Relaxed structures from a DFT study of these cases:
- bulk polar (Pca21) Hf0.5Zr0.5O2; ordered alloy, stress-free
- bulk rock-salt TiN; stress-free
- a shorted capacitor of polar (Pca21) Hf0.5Zr0.5O2 (001) between N-ended TiN(111) electrodes; 8 cation planes thick, ordered alloy, rock-salt TiN strained to fit the film, abrupt single-domain model

They can include metastable forms, forms that only their symmetry keeps from distorting, and reference structures, such as a clean host or a free molecule. Many lattices were held, and may come from another functional. Learned potentials proposed many of the starting structures, and made any amorphous part.

A periodic stack of film and electrode (24 Hf, 60 N, 90 O, 50 Ti and 24 Zr atoms), relaxed in r2SCAN+rVV10 with its third lattice vector free:
248
Lattice="5.2453 0 0 0.0046 15.1053 0 -1.004 -0.0329 34.5003" pbc="T T T"
O 0.828 6.669 0.414
O 0.764 1.621 0.527
O 0.758 11.656 0.548
O 3.399 1.065 0.633
O 3.538 6.025 0.661
O 3.291 11.18 0.905
O 1.553 8.963 1.127
O 4.043 13.689 1.102
O 4.125 3.632 1.213
O 1.503 4.011 1.23
O 4.148 8.774 1.187
O 1.383 14.112 1.157
Hf 0.25 7.66 2.293
Hf 0.234 2.564 2.396
Hf 0.189 12.619 2.353
Zr 2.807 15.07 2.367
Zr 2.93 4.992 2.473
Zr 2.798 9.965 2.498
O 1.996 6.673 3.09
O 4.597 0.931 3.157
O 1.952 1.611 3.165
O 4.675 5.977 3.167
O 1.872 11.647 3.194
O 4.548 11.028 3.259
O 3.852 13.68 3.637
O 3.932 3.58 3.715
O 1.283 3.959 3.708
O 3.895 8.598 3.709
O 1.216 8.969 3.68
O 1.213 14.001 3.665
Zr 2.509 7.614 4.945
Zr 2.497 12.655 4.914
Hf -0.118 14.989 4.918
Zr 2.513 2.594 4.961
Hf -0.083 4.922 4.955
Hf -0.129 9.964 4.96
O 3.382 0.893 5.672
O 0.753 1.562 5.711
O 3.381 5.909 5.652
O 0.768 6.59 5.728
O 3.367 10.954 5.699
O 0.756 11.619 5.743
O 4.097 3.576 6.242
O 1.454 3.939 6.243
O 4.085 8.593 6.245
O 1.448 8.968 6.224
O 4.095 13.638 6.198
O 1.45 14.01 6.201
Hf 0.216 2.587 7.481
Zr 2.841 4.948 7.486
Hf 0.221 7.629 7.485
Zr 2.826 9.976 7.484
Hf 0.208 12.658 7.467
Zr 2.828 15.011 7.459
O 4.58 0.93 8.241
O 1.955 1.597 8.233
O 1.967 6.632 8.233
O 1.948 11.659 8.229
O 4.592 5.96 8.25
O 4.57 10.997 8.267
O 3.883 13.659 8.731
O 1.244 14.025 8.732
O 3.893 3.59 8.769
O 1.25 3.955 8.776
O 3.89 8.615 8.778
O 1.248 8.984 8.768
Zr 2.506 2.601 10.018
Hf -0.113 4.939 10.027
Zr 2.513 7.61 10.034
Hf -0.127 9.952 10.018
Zr 2.514 12.645 9.997
Hf -0.111 15.007 9.994
O 3.389 0.917 10.745
O 0.779 1.542 10.839
O 3.39 5.923 10.772
O 0.759 6.602 10.801
O 3.4 10.978 10.81
O 0.754 11.617 10.771
O 4.087 13.659 11.246
O 1.446 13.995 11.242
O 4.101 3.575 11.305
O 1.457 3.942 11.326
O 4.099 8.604 11.33
O 1.454 8.974 11.302
Hf 0.164 12.637 12.501
Zr 2.779 15.046 12.5
Hf 0.211 2.614 12.575
Zr 2.863 4.939 12.584
Hf 0.244 7.635 12.584
Zr 2.828 9.954 12.575
O 4.518 0.968 13.317
O 1.994 6.641 13.32
O 1.889 11.628 13.28
O 1.866 1.531 13.442
O 4.616 5.962 13.362
O 4.495 11.071 13.457
O 3.826 13.706 13.734
O 1.186 13.987 13.73
O 3.914 3.559 13.855
O 1.293 3.962 13.873
O 3.934 8.616 13.87
O 1.267 9.023 13.852
Zr 2.541 12.628 14.989
Hf -0.09 15.016 14.998
Hf -0.126 4.884 15.137
Zr 2.515 7.661 15.138
Zr 2.386 2.593 15.207
Hf -0.234 9.957 15.199
O 3.8 6.226 16.024
O 1.154 6.315 16.004
O 3.472 11.138 16.01
O 3.605 1.113 16.062
O 0.897 1.345 16.075
O 0.916 11.438 16.09
O 4.117 13.707 16.193
O 1.474 13.923 16.191
O 3.805 3.728 16.316
O 1.176 8.802 16.301
O 1.164 3.793 16.466
O 3.847 8.729 16.476
Hf -0.328 2.378 17.44
Zr 2.256 10.165 17.475
Zr 2.634 5.208 17.592
Hf 0.009 7.359 17.559
Hf 0.221 12.901 17.638
Zr 2.838 14.783 17.638
N 0.96 5.632 18.815
N 3.601 6.957 18.82
N 3.708 13.148 18.837
N 1.069 14.522 18.838
N 3.698 1.097 18.883
N 0.973 8.595 18.94
N 1.068 11.5 18.899
N 0.942 2.506 19.05
N 3.607 3.975 18.954
N 3.562 10.073 19.053
Ti 4.563 5.511 20.045
Ti 1.931 7.074 20.041
Ti 1.837 1.045 20.075
Ti 1.794 4.01 20.114
Ti 4.418 8.576 20.109
Ti 4.457 11.547 20.079
Ti 2.01 13.071 20.113
Ti 4.644 14.614 20.111
Ti 4.403 2.554 20.193
Ti 1.787 10.039 20.21
N 0.125 1.012 21.332
N 2.708 2.513 21.341
N 0.093 4.037 21.332
N 2.722 5.54 21.296
N 0.104 7.037 21.293
N 2.72 8.541 21.326
N 0.084 10.063 21.338
N 2.753 11.57 21.335
N 0.154 13.083 21.299
N 2.775 14.606 21.293
Ti 3.619 0.962 22.549
Ti 1.003 2.522 22.477
Ti 3.613 4.05 22.518
Ti 0.945 5.523 22.534
Ti 3.573 7.048 22.52
Ti 0.993 8.524 22.503
Ti 3.627 10.062 22.479
Ti 1.001 11.612 22.532
Ti 3.609 13.094 22.533
Ti 0.982 14.598 22.542
N 1.868 1.004 23.741
N 4.477 2.519 23.737
N 1.851 4.033 23.734
N 4.472 5.54 23.725
N 1.847 7.031 23.726
N 4.467 8.542 23.725
N 1.845 10.059 23.721
N 4.487 11.577 23.733
N 1.893 13.083 23.742
N 4.514 14.591 23.743
Ti 0.107 1.021 24.939
Ti 2.695 2.536 24.934
Ti 2.759 5.536 24.93
Ti 0.117 7.034 24.926
Ti 2.688 8.563 24.945
Ti 0.06 10.026 24.936
Ti 2.736 11.525 24.945
Ti 0.15 13.092 24.927
Ti 2.785 14.575 24.931
Ti 0.08 4.021 24.958
N 3.623 1.014 26.117
N 3.597 7.036 26.147
N 0.962 8.539 26.146
N 3.599 10.056 26.147
N 0.996 11.557 26.119
N 0.977 2.519 26.153
N 3.605 4.036 26.175
N 0.971 5.546 26.151
N 3.639 13.086 26.164
N 1.008 14.585 26.155
Ti 4.451 8.567 27.33
Ti 1.87 10.045 27.336
Ti 1.868 0.993 27.411
Ti -0.768 2.545 27.418
Ti 1.896 4.005 27.404
Ti 1.815 7.045 27.405
Ti -0.754 11.564 27.399
Ti 4.441 5.5 27.481
Ti 1.97 13.121 27.525
Ti -0.659 14.542 27.541
N 2.685 2.435 28.425
N 2.706 5.622 28.448
N 2.72 11.516 28.432
N 0.217 12.994 28.372
N 2.839 14.667 28.374
N 0.088 1.05 28.45
N 0.172 4.044 28.451
N 0.086 7.022 28.54
N 2.697 8.546 28.508
N 0.079 10.066 28.514
Ti 3.627 0.866 30.024
Ti 1.013 2.461 29.983
Ti 0.955 5.496 30.032
Ti 0.951 8.587 29.985
Ti 3.588 10.125 29.984
Ti 0.975 11.69 29.967
Ti 3.567 7.015 30.052
N 1.874 3.997 30.696
N 1.832 10.137 30.692
N -0.724 2.393 30.776
N 1.815 7.03 30.795
N -0.795 8.577 30.763
N 1.92 13.14 30.807
N 1.921 1.07 30.936
N -0.776 5.544 30.938
N -0.712 11.566 30.884
N -0.717 14.574 30.874
Ti 3.631 3.916 31.42
Ti 3.646 13.038 31.647
Ti 1.087 14.597 31.574
O 2.871 11.806 33.119
O -0.061 13.756 33.149
O 2.5 14.364 33.127
O 0.194 3.811 33.214
O 2.895 3.853 33.212
O 2.531 8.889 33.238
Hf 3.598 10.312 34.196
Zr 1.526 2.82 34.329
Zr 1.479 12.785 34.282
Hf 4.039 14.983 34.421
Hf -0.981 4.81 34.456
Zr 1.681 7.68 34.48

A periodic stack of film and electrode (24 Hf, 60 N, 90 O, 50 Ti and 24 Zr atoms), relaxed in r2SCAN+rVV10 with its third lattice vector free:
248
Lattice="5.2453 0 0 0.0046 15.1053 0 -2.4305 -7.2034 32.9583" pbc="T T T"
Zr 2.441 2.462 0.085
Hf 5.068 5.021 0.09
Hf 5.093 9.987 0.088
Zr 2.468 12.604 0.098
O 0.716 1.557 0.741
O 3.361 5.932 0.727
O 3.342 0.817 0.776
O 0.706 6.66 0.8
O 3.362 10.975 0.77
O 0.721 11.61 0.781
O 4.02 3.509 1.118
O 1.373 3.99 1.117
O 3.998 8.575 1.139
O 1.347 14.031 1.129
O 1.38 8.999 1.214
O 4.03 13.605 1.21
Hf 0.134 2.573 2.538
Zr 2.77 -0.114 2.585
Zr 2.756 4.959 2.554
Hf 0.144 7.645 2.574
Zr 2.767 9.976 2.582
Hf 0.144 12.656 2.566
O 1.92 1.647 3.13
O 4.541 0.871 3.202
O 4.548 5.898 3.16
O 1.911 6.674 3.184
O 4.563 10.926 3.192
O 1.936 11.728 3.163
O 3.836 3.546 3.722
O 1.188 3.976 3.723
O 3.845 8.572 3.754
O 1.206 9.024 3.774
O 3.857 13.603 3.772
O 1.2 14.056 3.751
Hf -0.204 -0.115 5.085
Zr 2.421 2.58 5.071
Hf -0.201 4.917 5.058
Zr 2.418 7.612 5.101
Hf -0.2 9.956 5.088
Zr 2.423 12.65 5.1
O 3.248 0.819 5.627
O 0.63 1.633 5.648
O 3.258 5.85 5.622
O 3.252 10.888 5.636
O 0.618 6.666 5.652
O 0.625 11.704 5.662
O 1.325 -1.053 6.297
O 3.978 3.525 6.276
O 1.331 3.981 6.276
O 3.974 8.564 6.297
O 1.325 9.015 6.301
O 3.975 13.601 6.302
Zr 2.766 -0.099 7.607
Hf 0.148 2.6 7.584
Zr 2.772 4.923 7.597
Hf 0.142 7.627 7.592
Zr 2.765 9.962 7.607
Hf 0.144 12.672 7.595
O 4.576 0.834 8.136
O 1.945 1.673 8.113
O 4.573 5.864 8.139
O 1.949 6.704 8.104
O 1.944 11.74 8.123
O 4.571 10.909 8.15
O 3.867 -1.503 8.823
O 1.216 -1.047 8.825
O 3.871 3.523 8.813
O 1.223 3.987 8.813
O 3.865 8.564 8.817
O 1.22 9.017 8.819
Hf -0.208 -0.11 10.108
Zr 2.42 2.583 10.119
Hf -0.204 4.906 10.101
Zr 2.421 7.602 10.109
Hf -0.203 9.947 10.094
Zr 2.42 12.665 10.108
O 3.218 0.782 10.583
O 0.594 1.671 10.605
O 3.223 5.813 10.578
O 0.593 6.698 10.602
O 3.228 10.87 10.604
O 0.607 11.724 10.636
O 3.947 -1.513 11.344
O 1.312 -1.047 11.348
O 3.958 3.515 11.342
O 1.31 3.996 11.342
O 3.965 8.554 11.33
O 1.307 9.021 11.329
Hf 0.14 -2.435 12.588
Zr 2.774 -0.096 12.633
Hf 0.162 2.595 12.602
Zr 2.781 4.928 12.62
Hf 0.154 7.605 12.589
Zr 2.759 9.959 12.58
O -0.593 0.749 12.997
O 2.021 1.752 12.971
O -0.599 5.783 12.996
O 2.019 6.779 12.964
O -0.634 10.846 13.047
O 1.963 11.757 13.085
O 3.877 8.536 13.836
O 1.264 9.036 13.849
O 3.894 -1.556 13.868
O 1.229 -1.062 13.858
O 3.919 3.497 13.858
O 1.258 4.012 13.866
Hf -0.223 -0.072 15.03
Zr 2.416 7.557 15.036
Hf -0.228 9.957 14.975
Zr 2.382 -2.468 15.088
Zr 2.43 2.583 15.05
Hf -0.221 4.947 15.059
O 3.08 0.63 15.16
O 0.472 1.85 15.221
O 3.078 5.655 15.17
O 0.442 6.893 15.19
O 0.427 -3.288 15.428
O 3.138 10.743 15.354
O 3.909 -1.554 16.409
O 1.259 -0.953 16.359
O 3.912 3.496 16.406
O 1.272 4.075 16.423
O 3.889 8.595 16.417
O 1.153 9.146 16.422
O -0.534 0.656 17.196
O 2.117 1.849 17.206
O -0.576 5.704 17.207
O 2.061 6.866 17.194
O 2.06 -3.118 17.28
Zr 2.807 0.029 17.327
Hf 0.202 2.461 17.306
Hf 0.162 7.51 17.3
Hf 0.195 -2.441 17.428
Zr 2.797 5.04 17.448
Zr 2.677 10.109 17.351
O -0.716 10.895 17.838
N 0.807 -1.186 19.384
N 3.436 3.411 19.409
N 0.705 7.876 19.448
N 3.326 9.276 19.407
N 1.03 -4.199 19.495
N 3.483 -2.585 19.515
N 3.334 0.343 19.511
N 0.715 1.891 19.488
N 0.873 4.848 19.459
N 3.401 6.321 19.522
Ti -0.862 -4.253 19.842
Ti 1.655 6.37 20.344
Ti 1.759 -2.688 20.413
Ti -0.935 -1.17 20.4
Ti 1.599 0.331 20.374
Ti -1.016 1.862 20.366
Ti 1.681 3.36 20.358
Ti -0.91 4.863 20.366
Ti -1.006 7.869 20.416
Ti 1.649 9.382 20.437
N -0.04 -2.652 21.737
N 2.539 -1.149 21.743
N -0.085 0.356 21.728
N 2.532 1.874 21.728
N -0.086 3.375 21.739
N -0.073 6.367 21.738
N 2.523 7.879 21.735
N -0.101 9.408 21.691
N 2.542 -4.187 21.751
N 2.548 4.865 21.752
Ti 0.729 -4.178 22.889
Ti 3.422 -2.693 22.915
Ti 0.819 -1.15 22.934
Ti 3.433 0.353 22.942
Ti 0.795 1.864 22.945
Ti 3.412 3.366 22.937
Ti 0.783 4.884 22.938
Ti 0.827 7.877 22.94
Ti 3.438 9.448 22.895
Ti 3.408 6.393 22.95
N -0.955 -4.186 24.113
N 1.67 -2.677 24.117
N -0.956 -1.169 24.125
N 1.667 0.347 24.134
N -0.957 1.86 24.134
N 1.669 3.371 24.135
N -0.952 4.871 24.135
N 1.665 6.382 24.136
N -0.958 7.9 24.123
N 1.661 9.413 24.113
Ti 2.56 -4.185 25.298
Ti -0.075 -2.683 25.31
Ti 2.545 -1.15 25.345
Ti -0.092 0.351 25.332
Ti 2.539 1.852 25.324
Ti -0.073 3.362 25.337
Ti 2.554 4.891 25.32
Ti -0.075 6.384 25.332
Ti 2.529 7.895 25.339
Ti -0.097 9.414 25.326
N -1.835 -5.702 26.536
N 0.792 -4.193 26.531
N -1.833 -2.679 26.531
N 0.789 -1.163 26.536
N -1.827 3.361 26.543
N 0.797 4.878 26.543
N -1.828 6.392 26.547
N 0.791 7.899 26.545
N -1.831 0.344 26.556
N 0.794 1.847 26.553
Ti 1.679 -5.709 27.738
Ti -0.986 -4.202 27.747
Ti 1.644 -2.685 27.744
Ti -0.945 -1.185 27.746
Ti 1.672 0.329 27.767
Ti -0.965 1.823 27.757
Ti 1.658 3.357 27.758
Ti -0.97 4.872 27.759
Ti 1.666 6.381 27.762
Ti -0.944 7.895 27.758
N 2.552 -4.206 28.948
N -0.07 -2.67 28.949
N -0.092 -5.718 28.953
N 2.528 -1.155 28.958
N -0.101 0.339 28.958
N 2.536 1.829 28.966
N -0.068 3.347 28.951
N 2.556 4.886 28.954
N -0.082 6.406 28.966
N 2.524 7.9 28.954
Ti 0.827 -4.17 30.141
Ti -1.792 -2.687 30.151
Ti -1.78 3.38 30.162
Ti 0.853 4.873 30.164
Ti -1.846 6.346 30.241
Ti -1.889 -5.676 30.285
Ti 0.744 -1.193 30.277
Ti -1.936 0.343 30.311
Ti 0.768 1.897 30.259
Ti 0.692 7.899 30.316
N -0.926 -4.187 31.209
N 1.703 -2.69 31.215
N 1.731 3.344 31.19
N -0.887 4.888 31.18
N 1.64 -5.725 31.282
N -0.986 -1.159 31.286
N 1.556 0.344 31.289
N -1.062 7.892 31.297
N -1.019 1.821 31.375
N 1.626 6.419 31.365
Hf 2.589 7.829 32.942
Zr -0.05 0.36 32.953
